We ran r²SCAN+D3(BJ) on a neutral Te vacancy (site 2 of 4) in Hf2ZrSe2Te4 (P3m1) (36-atom cell) and found that its D(E) averaged from about 0.4 eV below to about 0.4 eV above E<sub>F</sub> is 0.271 states/eV per atom.
When the (1 1 0) surface of intermetallic VPt (P4/mmm) (9.4 Å slab) is calculated with r²SCAN+SOC, the D(E) averaged from about 0.2 eV below to about 0.2 eV above E<sub>F</sub> is 0.987 states/eV per atom.
When the (1 1 0) surface of CaSnO<sub>3</sub> (calcium tin oxide) (Cmcm) (6.0 Å slab) is calculated with HSE06, the calculated bandgap energy is 3.32 eV. In the lab, bulk CaSnO3 (orthorhombic perovskite) shows a band gap of 4.4 eV.
We ran PBEsol on intermetallic TiCuAl<sub>4</sub> (I4/mmm) and found that its D(E) averaged from about 0.4 eV below to about 0.4 eV above E<sub>F</sub> is 0.822 states/eV per atom.
We ran r²SCAN on a neutral Ir-on-Mn antisite in MnIr3 (I4/mmm) (32-atom cell) and found that its average outward movement of the atoms coordinating the defect site is 0.003 Å and its maximum displacement of a host atom from its unrelaxed position is 0.023 Å.
When the (1 1 0) surface of Cr<sub>2</sub>Ta<sub>2</sub>C<sub>3</sub> (chromium tantalum carbide) (C2/m) (8.6 Å slab) is calculated with LDA, the D(E) averaged from about 0.2 eV below to about 0.2 eV above E<sub>F</sub> is 0.756 states/eV per atom.
When Ag<sub>6</sub>Al<sub>6</sub>MoTi<sub>2</sub>W (Fmmm) is calculated with HSE06 (remark: doubtful: it includes the strain energy of another functional's geometry), the formation energy is 0.22 eV per atom.
We ran HISS on Ni5Si3 (P63/mcm) and found that its D(E) averaged from about 0.4 eV below to about 0.4 eV above E<sub>F</sub> is 0.230 states/eV per atom.
We ran HSE06 on NaLiZnTe<sub>2</sub> (sodium lithium zinc telluride) (P3m1) and found that its compression modulus is 26 GPa.
When a Pb<sub>Zn</sub> center in wurtzite SeZn (P6<sub>3</sub>mc) (1/18 substitution) is calculated with PBEsol, the substitution energy is 1.53 eV.
We ran r²SCAN on a neutral Sn vacancy (site 2 of 5) in Sn5Ge9 (Cm) (42-atom cell) and found that its average outward movement of the atoms coordinating the defect site is -0.463 Å and its maximum displacement of a host atom from its unrelaxed position is 0.493 Å.
We ran PBEsol on the (1 0 0) surface of Zn<sub>3</sub>Sb<sub>2</sub> (zinc antimonide) (P-1) (16.9 Å slab) and found that its conduction band minimum below the vacuum level is 4.12 eV.